{"compound": "Hg7O3Cl2", "space_group": "Pbcm", "system": "-1% biaxial strain in the (001) plane", "method": "CHGNet 0.3.0 (machine-learned potential)", "remark": "without LO-TO splitting", "top optical phonon [cm-1]": 401}
{"compound": "Mn3FePb2F12", "space_group": "C2", "method": "DFT (PBEsol)", "remark": "without LO-TO splitting", "top optical phonon [cm-1]": 411}
{"compound": "VCo3Se6", "space_group": "R-3", "method": "SevenNet-0 (machine-learned potential)", "remark": "without LO-TO splitting", "top optical phonon [cm-1]": 220}
{"compound": "Zr2HgAl", "space_group": "P4/mmm", "method": "DFT (PBEsol)", "remark": "without LO-TO splitting", "top optical phonon [cm-1]": 307}